Calculated properties

1. a-HfSiO4–Ga3Cr interface: DFT-r2SCAN (remark: a learned potential made the glass; this method failed a lab check: effective work function on HfO₂) effective work function (EWF) 4.19 eV
2. a-SiO2–Al3Pt interface: DFT-r2SCAN (remark: a learned potential made the glass) effective work function (EWF) 4.10 eV, work function Φ of the detached electrode 4.26 eV, unrelaxed work of separation 0.870 J/m2
3. a-ZrO2–Co3Ru interface: DFT-r2SCAN (remark: a learned potential made the glass; this method failed a lab check: effective work function on HfO₂) effective work function (EWF) 4.50 eV
4. AuHf on amorphous Al2O3: DFT-r2SCAN (remark: a learned potential made the glass; this method failed a lab check: effective work function on HfO₂) effective work function (EWF) 3.80 eV